* skutterudite-type NiP3: phonons alone in r2SCAN, at 300 K electron mean free path λ at 300 K (r2SCAN) 3.7 nm
* trigonal MgZr2N3 in P-3m1: phonons alone in r2SCAN, at 300 K electron mean free path λ at 300 K (r2SCAN) 2.9 nm
* orthorhombic SrPtSb2 in Cmcm: phonons alone in r2SCAN, at 300 K electron mean free path λ at 300 K (r2SCAN) 6.6 nm
* Cu5Zn4Al in R-3m: phonons alone in r2SCAN, at 300 K electron mean free path λ at 300 K (r2SCAN) 19.4 nm
* hexagonal RbNb6S8 in P-6: phonons alone in r2SCAN, at 300 K electron mean free path λ at 300 K (r2SCAN) 3.3 nm
* tetragonal PtAu4 in I4/m: phonons alone in r2SCAN, at 300 K electron mean free path λ at 300 K (r2SCAN) 35.6 nm
* cubic Ni3CuBe4 in Im-3m: phonons alone in r2SCAN, at 300 K electron mean free path λ at 300 K (r2SCAN) 12.7 nm
* orthorhombic Ti3CN2 in Immm: phonons alone in r2SCAN, at 300 K electron mean free path λ at 300 K (r2SCAN) 5.7 nm
* orthorhombic Y2Au3Al5 in Ibam: phonons alone in r2SCAN, at 300 K electron mean free path λ at 300 K (r2SCAN) 8.1 nm
* orthorhombic Ti2Rh5Ga in Pbam: phonons alone in r2SCAN, at 300 K electron mean free path λ at 300 K (r2SCAN) 4.8 nm
* tetragonal AcPdGe3 in I4mm: phonons alone in r2SCAN, at 300 K electron mean free path λ at 300 K (r2SCAN) 12.5 nm
* tetragonal BaPd2As2 in P4/mmm: phonons alone in r2SCAN, at 300 K electron mean free path λ at 300 K (r2SCAN) 9.1 nm